{"compound": "ReTe2", "space_group": "Pa-3", "method": "r²SCAN", "volume per atom [Å³ per atom]": 24}
{"compound": "TlHgSeS", "space_group": "C2", "method": "r²SCAN+rVV10", "theoretical density [g/cc]": 7.55, "decomposition energy (negative if stable) [meV per atom]": 35, "cohesive energy [eV atom⁻¹]": 2.49}
{"compound": "LiScHfO4", "space_group": "P2/m", "method": "HSE06", "ΔHf [eV atom⁻¹]": -3.2}
{"compound": "Tl6ThI10", "space_group": "C2/m", "method": "r²SCAN", "volume per atom [Å³ per atom]": 49}
{"compound": "Co3NSe", "space_group": "Fd-3m", "method": "GGA-PBEsol", "magnetization M [Bohr magnetons per atom]": 0.0}
{"compound": "Ca2CuO3", "space_group": "I-4m2", "method": "a learned potential, which relaxed it where DFT didn't", "V (MLIP-relaxed) [Å³ per atom]": 14.02, "E_form (relaxed and evaluated with an ML potential) [eV atom⁻¹]": -2.314, "MLIP hull distance at the MLIP-optimized geometry [meV per atom]": 141}
{"compound": "KUO3", "space_group": "Pm-3m", "method": "GGA-PBE", "magnetization M [Bohr magnetons per atom]": 0.0}
{"compound": "Ta3Nb2VSi2", "space_group": "C2", "method": "GGA-PBE", "magnetization M [Bohr magnetons per atom]": 0.0}